diamond cubic Si, Se$_{Si}$-Pt$_{Si}$ complex, charge state 0, S = 1, approximately C_3v symmetry by HSE06 (remark: the ground state is unsure; sensitive to the k-mesh) -> total spin population on the Pt atoms 0.50 electrons, total spin population on the Se atoms 0.04 electrons, total spin population on the Si atoms 1.46 electrons